Calculated properties

formula, symmetry, functional, avg. distance from In to its 12 NNs [angstrom]
InAsP2Se6, "P21, monoclinic", HSE, 3.658